Calculated properties

Compound  System  Theory  Remark  Result
Si3Ge (P-4m2) with O on 2.08% of the Si sites (7.5×10²⁰ cm⁻³)  ordered alloy, periodic array of neutral dopants, site beside 2 Si and 2 Ge, at the undoped r2SCAN lattice, site symmetry mm2, no spin-orbit coupling  TASK on r2SCAN geometries  not checked against measurements; the conduction band edge is ill-defined  dopant-induced shift of the lowest CBM sublevel -0.197 eV; CB-edge spectral weight in the lowest split level 26 %; doping-induced energy shift of the second level from the bottom of the split CB edge manifold 0.306 eV; spectral weight of the second-lowest level of the split conduction band edge 59 %
theta-aluminum oxide  magnesium substitutional on aluminum neighboring a fluorine substitutional on oxygen (Mg_Al–F_O), charge +1, spin 1/2, on the O site with 3 Al at a mean 1.83 Å and the Al site with 6 O at a mean 1.93 Å, about C1 symmetry, nucleus: O with 2 Al at 1.83 to 1.98 Å and 1 Mg at 2.10 Å, with the most spin  DD-PBE0 on HSE06 geometries  HSE06, which gave the structure, may spread the hole too far  ¹⁷O isotropic hyperfine coupling constant -59.1 MHz; anisotropic ¹⁷O hyperfine coupling constant b (A∥ = a + 2b) -129 MHz; ¹⁷O quadrupole coupling constant -14.9 MHz; spin density integrated over the atom's Voronoi cell 0.863 electrons
a-In–Ga–Zn–O with cation ratio In:Ga:Zn = 1:1:2  O atom (bonded to 2 Ga and 1 Zn at 1.84 to 2.01 Å), quenched structure 7, no defects  HSE06 on r2SCAN geometries  such values missed their lab check; a learned potential made the glass  ¹⁷O QCC (C_Q) 5.59 MHz
bare θ-TaN(0001), ending in Ta  ordered monolayer of the thiol C18H38S (R-SH → RS* + ½ H2, R = octadecyl), 3.84 molecules per nm², 2 per cell  BEEF-vdW on rev-vdW-DF2 geometries  not checked against measurements  bare-surface work function Φ_0 5.25 eV
gas-phase ion-pair formation e⁻ + BMe2Ph → BMe2⁺ + Ph⁻ + e⁻  -  PBE0-D3(BJ)//ωB97X-D3(BJ)  not checked against measurements  minimum energy thermochemically required for the reaction at 0 K 9.98 eV
initially clean MgO(100) after S-for-O substitution at 11.4 nm⁻²  1.41 nm^2 surface supercell  RPBE//r2SCAN+rVV10  a rebuilt layer, which a real surface needn't reach; the slab may be too thin  change in the vacuum level from the unmodified surface, with potentials aligned deep in the slab 2.30 eV
amorphous SiO₂ with 4.1 OH groups/nm²  O atom (in C8H20HfO4; bonded to C and Hf, and to Si of the surface) of reacted Hf(OEt)4 (split into C6H15HfO3 (on O) and C2H5O (on Si)), at a coverage of 0.34/nm²  r2SCAN ΔSCF on r2SCAN+rVV10 geometries  not checked against measurements; one small patch, and a learned potential made the glass; the surface is metastable, as it has a lower form; other products may be lower  core-level O 1s binding-energy shift (relative to O bonded to C and Hf in gaseous Hf(OEt)4, a mean over 4 such atoms) 1.70 eV; initial-state part of the O 1s shift (relative to O bonded to C and Hf in gaseous Hf(OEt)4, a mean over 4 such atoms) 1.97 eV; final-state (screening) part of the O 1s shift (relative to O bonded to C and Hf in gaseous Hf(OEt)4, a mean over 4 such atoms) -0.27 eV
Si₃H₈/Si-terminated Mo₃Si(110) with an F precoverage of 14.8 nm⁻²  cell cross-section 1.35 nm^2  RPBE//rev-vdW-DF2  the same calculation in rev-vdW-DF2 missed its lab check on clean surfaces; the surface itself rearranges; the layer rearranges into a lower form than its reference; it may split as it lands; may include a further rebuilding of the surface; it binds differently on the clean surface  change in adsorption energy relative to the clean surface (positive = weaker binding) 1.23 eV
bare ruthenium (0001) substrate  band of the C-H stretch of CH3 bonded to N (the 4th highest in wavenumber of 5 such; 2 modes per cell) at the reacting site after the step Hf(NMe2)4 → Hf(NMe2)3* + NMe2*, supercell cross-section 1.0 nm²  PBEsol  not checked against measurements; the product may have lower forms  absolute IR intensity A per cell (E-field perpendicular to the surface) 0.7 km/mol
WZ Ga₀.₆₇Sc₀.₃₃N(0001) between W-terminated WN(0001) plates with no voltage across them  film 8 cation planes thick, ordered alloy with zigzag chains of the rarer cation, NiAs-type WN electrodes strained to fit it, single polarization domain  RPBE on r2SCAN+rVV10 geometries  the same calculation in r2SCAN+rVV10 missed its lab check; an interface reacted; includes any change in the interface's bonding  electron barrier with polarization pointing away from the electrode minus that with it pointing toward the electrode 0.00 eV
a-In–Ga–Zn–O with cation ratio In:Ga:Zn = 1:4:1  O atom (bonded to 1 In and 2 Ga; 2.51 Å from the defect) at an O vacancy holding two H (charge 0; as two H on metals; the missing O was bonded to 2 Ga and 1 Zn; nearest metals Ga at 1.8 Å, Ga at 2.4 Å, Zn at 2.6 Å, Ga at 3.0 Å and Ga at 3.6 Å)  LAK on r2SCAN geometries  such values missed their lab check; a learned potential made the glass; includes a lasting rearrangement of the glass  ¹⁷O QCC (C_Q) 4.44 MHz
bare GaAs(110)  F atom (in F5W; bonded to W; F-W 1.87 Å) of the adsorbed product of the step WF6 → WF5* + F*, coverage 0.74 per nm²  r2SCAN on r2SCAN+rVV10 geometries  the product may have lower forms  Q_Bader of F (ground state) -0.58 e